Computed values

GeSi7 in P-43m, positive charge carriers (holes) by r2SCAN + SOC (remark: The undoped crystal's own electrons and holes change the coefficient by 10 μV/K or more up to 10¹⁸ per cm³ at 600 K and up to 10¹⁹ at 900 K, and the second set's often at heavier doping and lower temperature too. Those values hang on the gap, and on giving electrons and holes the same relaxation time. r2SCAN usually makes a gap too narrow. HSE06 gives these bands a gap of 0.94 eV) -> thermopower S with 1e+18 carriers/cm³ at 600 K 569 μV K⁻¹, thermopower S with 1e+19 carriers/cm³ at 600 K 396 μV K⁻¹, thermopower S with 1e+20 carriers/cm³ at 600 K 209 μV K⁻¹, thermopower S with 1e+21 carriers/cm³ at 600 K 67 μV K⁻¹
Lu2WO6 in P2/c, electrons by r2SCAN + SOC (remark: The electrons are so heavy that they may hop rather than move in bands, which the calculation assumes) -> thermopower S with 1e+18 carriers/cm³ at 600 K -782 μV K⁻¹, thermopower S with 1e+19 carriers/cm³ at 600 K -584 μV K⁻¹, thermopower S with 1e+20 carriers/cm³ at 600 K -386 μV K⁻¹, thermopower S with 1e+21 carriers/cm³ at 600 K -191 μV K⁻¹
kalicinite (KHCO3), positive charge carriers (holes) by HSE06 + SOC (remark: The holes are so heavy that they may hop rather than move in bands, which the calculation assumes) -> thermopower S with 1e+18 carriers/cm³ at 600 K 778 μV K⁻¹, thermopower S with 1e+19 carriers/cm³ at 600 K 579 μV K⁻¹, thermopower S with 1e+20 carriers/cm³ at 600 K 381 μV K⁻¹, thermopower S with 1e+21 carriers/cm³ at 600 K 183 μV K⁻¹
ZnGeSe2 in P3m1, n-type conduction by r2SCAN + SOC -> thermopower S with 1e+18 carriers/cm³ at 600 K -563 μV K⁻¹, thermopower S with 1e+19 carriers/cm³ at 600 K -369 μV K⁻¹, thermopower S with 1e+20 carriers/cm³ at 600 K -208 μV K⁻¹, thermopower S with 1e+21 carriers/cm³ at 600 K -93 μV K⁻¹
Sr2SnTe3 in Immm, n-type conduction by r2SCAN + SOC -> thermopower S with 1e+18 carriers/cm³ at 600 K -572 μV K⁻¹, thermopower S with 1e+19 carriers/cm³ at 600 K -375 μV K⁻¹, thermopower S with 1e+20 carriers/cm³ at 600 K -184 μV K⁻¹, thermopower S with 1e+21 carriers/cm³ at 600 K -43 μV K⁻¹
K2PdAs2 in Cmcm, n-type conduction by HSE06 + SOC -> thermopower S with 1e+18 carriers/cm³ at 600 K -751 μV K⁻¹, thermopower S with 1e+19 carriers/cm³ at 600 K -552 μV K⁻¹, thermopower S with 1e+20 carriers/cm³ at 600 K -354 μV K⁻¹, thermopower S with 1e+21 carriers/cm³ at 600 K -159 μV K⁻¹
Cu2MgSiSe4 in I-42m, positive charge carriers (holes) by r2SCAN + SOC -> thermopower S with 1e+18 carriers/cm³ at 600 K 688 μV K⁻¹, thermopower S with 1e+19 carriers/cm³ at 600 K 491 μV K⁻¹, thermopower S with 1e+20 carriers/cm³ at 600 K 301 μV K⁻¹, thermopower S with 1e+21 carriers/cm³ at 600 K 151 μV K⁻¹
cubic perovskite SrSiO3, positive charge carriers (holes) by r2SCAN + SOC -> thermopower S with 1e+18 carriers/cm³ at 600 K 782 μV K⁻¹, thermopower S with 1e+19 carriers/cm³ at 600 K 584 μV K⁻¹, thermopower S with 1e+20 carriers/cm³ at 600 K 387 μV K⁻¹, thermopower S with 1e+21 carriers/cm³ at 600 K 197 μV K⁻¹
LiSrSb in Pnma, positive charge carriers (holes) by HSE06 + SOC -> thermopower S with 1e+18 carriers/cm³ at 600 K 457 μV K⁻¹, thermopower S with 1e+19 carriers/cm³ at 600 K 268 μV K⁻¹, thermopower S with 1e+20 carriers/cm³ at 600 K 122 μV K⁻¹
Ba4Ti3O10 in Fmm2, positive charge carriers (holes) by HSE06 + SOC -> thermopower S with 1e+18 carriers/cm³ at 600 K 811 μV K⁻¹, thermopower S with 1e+19 carriers/cm³ at 600 K 613 μV K⁻¹, thermopower S with 1e+20 carriers/cm³ at 600 K 414 μV K⁻¹, thermopower S with 1e+21 carriers/cm³ at 600 K 213 μV K⁻¹
perovskite HgTiO3 in R-3c, positive charge carriers (holes) by HSE06 + SOC -> thermopower S with 1e+18 carriers/cm³ at 600 K 736 μV K⁻¹, thermopower S with 1e+19 carriers/cm³ at 600 K 538 μV K⁻¹, thermopower S with 1e+20 carriers/cm³ at 600 K 342 μV K⁻¹, thermopower S with 1e+21 carriers/cm³ at 600 K 165 μV K⁻¹
CaInBr3 in Cmcm, holes by r2SCAN + SOC -> thermopower S with 1e+18 carriers/cm³ at 600 K 651 μV K⁻¹, thermopower S with 1e+19 carriers/cm³ at 600 K 454 μV K⁻¹, thermopower S with 1e+20 carriers/cm³ at 600 K 261 μV K⁻¹, thermopower S with 1e+21 carriers/cm³ at 600 K 102 μV K⁻¹
langasite-type Ca3Al3TaSi2O14, positive charge carriers (holes) by r2SCAN + SOC (remark: The holes are so heavy that they may hop rather than move in bands, which the calculation assumes) -> thermopower S with 1e+18 carriers/cm³ at 600 K 816 μV K⁻¹, thermopower S with 1e+19 carriers/cm³ at 600 K 618 μV K⁻¹, thermopower S with 1e+20 carriers/cm³ at 600 K 420 μV K⁻¹, thermopower S with 1e+21 carriers/cm³ at 600 K 222 μV K⁻¹
tetragonal YOF, n-type conduction by HSE06 + SOC -> thermopower S with 1e+18 carriers/cm³ at 600 K -568 μV K⁻¹, thermopower S with 1e+19 carriers/cm³ at 600 K -375 μV K⁻¹, thermopower S with 1e+20 carriers/cm³ at 600 K -219 μV K⁻¹, thermopower S with 1e+21 carriers/cm³ at 600 K -144 μV K⁻¹
Sc4Se5S in C2/m, n-type conduction by r2SCAN + SOC (remark: The undoped crystal's own electrons and holes change the coefficient by 10 μV/K or more up to 10²⁰ per cm³ at 300 K, up to 10²⁰ at 600 K and up to 10²⁰ at 900 K, and the second set's often at heavier doping and lower temperature too. Those values hang on the overlap, and on giving electrons and holes the same relaxation time. r2SCAN can close a real gap. HSE06 gives these bands a gap of 0.40 eV) -> thermopower S with 1e+18 carriers/cm³ at 600 K -26 μV K⁻¹, thermopower S with 1e+19 carriers/cm³ at 600 K -31 μV K⁻¹, thermopower S with 1e+20 carriers/cm³ at 600 K -69 μV K⁻¹, thermopower S with 1e+21 carriers/cm³ at 600 K -25 μV K⁻¹
Ba3Tb2O5Cl2 in I4/mmm, positive charge carriers (holes) by r2SCAN + SOC -> thermopower S with 1e+18 carriers/cm³ at 600 K 667 μV K⁻¹, thermopower S with 1e+19 carriers/cm³ at 600 K 469 μV K⁻¹, thermopower S with 1e+20 carriers/cm³ at 600 K 278 μV K⁻¹, thermopower S with 1e+21 carriers/cm³ at 600 K 135 μV K⁻¹